r2SCAN meta-GGA run on Ta on the Co site at the Σ11 (113)[1-10] symmetric tilt grain boundary of fluorite-structured CoSi2, with 1.07 solute atoms per square nanometre (remark: not checked against measurements) finished: segregation energy from the same sort of site in bulk CoSi2 (negative if bound) (most stable site) = -1.59 eV